Relaxed structures from a DFT study of the aqueous cleavage of the Si-H bond of Si(GeH3)3-H (a cluster model of SiGe) by NH2O⁻; 3 further explicit waters

They can include metastable forms and fragments. Learned potentials proposed many of the starting structures.

The reactants' complex (3 Ge, 18 H, 1 N, 4 O and 1 Si atoms, charge -1, singlet), relaxed in B3LYP-D4 in a continuum of water:
27
pbc="F F F"
Ge 1.963 1.216 1.156
Si 1.614 -1.153 1.175
Ge -0.421 -1.68 2.318
Ge 1.692 -2.093 -1.023
H 2.732 -1.777 1.94
O -1.283 0.39 -0.981
N -2.106 1.241 -0.183
O -2.224 -1.999 -1.081
O -1.19 3.702 -0.934
O 0.41 1.763 -2.341
H 2.779 1.651 2.393
H 0.624 1.974 1.179
H 2.743 1.656 -0.102
H -0.17 -1.82 3.836
H -1.017 -3.012 1.811
H -1.482 -0.58 2.119
H 3.157 -2.129 -1.513
H 0.871 -1.291 -2.045
H 1.165 -3.545 -1.008
H -3.085 1.019 -0.399
H -1.983 0.959 0.797
H -1.83 -1.053 -1.014
H -1.864 -2.478 -0.321
H -0.499 3.325 -1.514
H -1.613 2.86 -0.573
H 1.269 1.648 -1.91
H -0.251 1.204 -1.781

The products' complex (3 Ge, 18 H, 1 N, 4 O and 1 Si atoms, charge -1, singlet), relaxed in B3LYP-D4 in a continuum of water:
27
pbc="F F F"
Ge -1.636 -1.405 0.641
Si -0.13 -0.165 -0.777
Ge 1.187 -2.351 -1.242
Ge -0.733 -0.066 -3.109
H 1.616 3.587 0.217
O -0.94 1.421 -0.56
N -1.011 1.931 0.782
O 1.381 0.402 -0.2
O -0.223 0.779 3.192
O 2.111 -0.511 2.345
H -2.815 -0.622 1.286
H -0.924 -2.137 1.809
H -2.291 -2.534 -0.199
H 1.918 -2.989 -0.006
H 0.418 -3.591 -1.822
H 2.374 -2.218 -2.264
H -1.754 1.016 -3.557
H 0.523 0.147 -3.997
H -1.324 -1.427 -3.564
H 1.976 -0.29 1.398
H -0.514 2.828 0.765
H -1.997 2.171 0.928
H 1.394 1.355 -0.015
H -0.5 1.118 2.291
H 1.479 3.526 -0.53
H 1.319 -0.104 2.762
H -0.902 0.128 3.427

An intermediate (3 Ge, 18 H, 1 N, 4 O and 1 Si atoms, charge -1, singlet), relaxed in B3LYP-D4 in a continuum of water:
27
pbc="F F F"
Ge 2.264 -2.782 -0.965
Si 0.584 -1.005 -0.17
Ge 2.33 0.645 -0.129
Ge -0.646 -1.239 -2.216
H 0.235 -1.926 0.96
O -0.579 0.28 0.562
N -1.866 -0.168 0.979
O -1.013 2.512 -0.936
O -0.053 1.986 2.677
O -2.933 1.911 2.447
H 2.896 -2.672 -2.398
H 3.543 -2.978 -0.074
H 1.671 -4.236 -0.987
H 3.369 0.316 0.973
H 3.105 0.595 -1.469
H 1.91 2.121 0.09
H -0.947 -2.716 -2.572
H 0.194 -0.679 -3.39
H -2.006 -0.491 -2.255
H -1.723 -1.012 1.548
H -2.372 -0.477 0.139
H -0.206 3.037 -0.834
H -0.84 1.7 -0.396
H -0.078 1.367 1.911
H -1.003 2.173 2.811
H -2.623 1.146 1.875
H -3.216 2.593 1.819

An intermediate (3 Ge, 18 H, 1 N, 4 O and 1 Si atoms, charge -1, singlet), relaxed in B3LYP-D4 in a continuum of water:
27
pbc="F F F"
Ge 1.033 -2.604 1.005
Si -0.126 -0.667 -0.249
Ge -1.494 -0.244 1.775
Ge -1.661 -2.388 -1.197
H 0.935 -0.905 -1.338
O 1.064 0.58 0.539
N 2.166 0.929 -0.244
O -0.857 0.705 -1.18
O -0.986 3.162 -0.244
O 1.657 3.629 -0.623
H 1.47 -3.841 0.125
H 0.329 -3.347 2.205
H 2.416 -2.241 1.677
H -0.705 -0.077 3.118
H -2.439 1.01 1.784
H -2.475 -1.415 2.112
H -2.27 -3.42 -0.19
H -2.943 -1.881 -1.957
H -0.997 -3.32 -2.271
H 3.041 0.736 0.264
H 2.157 0.349 -1.108
H 2.113 1.952 -0.489
H -1.671 0.455 -1.639
H -1.216 3.108 0.696
H -0.979 2.209 -0.563
H 1.759 3.983 -1.52
H 0.676 3.544 -0.486
